DFT results

| formula | system | method | remark | result |
|---|---|---|---|---|
| organosilicate glass (SiCOH) with one methyl group to each Si (modelled as Si22C22O33H66) | one Ar atom | r²SCAN on r²SCAN+rVV10 geometries | not checked against measurements; the glass is a bond-switching model; in some cells the top is approximate, as no saddle converged, or the gas only turns or shifts at the saddle, or one of the path's saddles is unconfirmed, so the barrier may be too low | median permeation barrier over 5 cells (highest point on the lowest-barrier path through the glass, relative to the free gas) 0.44 eV; migration barrier from the lowest-energy site to the highest saddle point on the most favorable path through the glass, median across 5 simulation cells 0.47 eV |
| amorphous Si:H at 10 at.% H concentration (cell composition H12Si108) | one CH4 molecule, bottleneck of one supercell, 11-atom Si ring, centered 0.84 Å from the nearest atom of the pristine host, shortest guest–host distance 1.86 Å for H···H | r²SCAN+rVV10 | not checked against measurements; a learned potential made the glass | bottleneck energy of the easiest permeation path through the glass, relative to the permeant in vacuum 3.43 eV; Ea for diffusion (highest transition state on the easiest route through the glass vs. the most stable site) 2.70 eV; permeation-barrier zero-point correction ΔE_ZPE 0.10 eV |
| amorphous SiN:H network in which H makes up 20% of the atoms (Si44N62H26 cell) | one He atom, at the bottleneck found in one amorphous cell, encircled by 6 Si and 6 N atoms, centered 1.3 Å from the closest unperturbed network atom, He and H making the closest contact at 1.67 Å | rev-vdW-DF2 on r²SCAN+rVV10 geometries | not checked against measurements; the glass is a bond-switching model | bottleneck energy of the easiest permeation path through the glass, relative to the permeant in vacuum 1.19 eV; Ea for diffusion (highest transition state on the easiest route through the glass vs. the most stable site) 1.25 eV |
| low-k organosilicate glass (SiCOH) with a 1:3 CH3:Si ratio (Si30C10O55H30 supercell) | one He atom, at the bottleneck found in one amorphous cell, encircled by 13 Si and 13 O atoms, centered 1.6 Å from the closest unperturbed network atom, He and H making the closest contact at 2.15 Å | r²SCAN on r²SCAN+rVV10 geometries | not checked against measurements; the glass is a bond-switching model | bottleneck energy of the easiest permeation path through the glass, relative to the permeant in vacuum 0.20 eV; Ea for diffusion (highest transition state on the easiest route through the glass vs. the most stable site) 0.21 eV |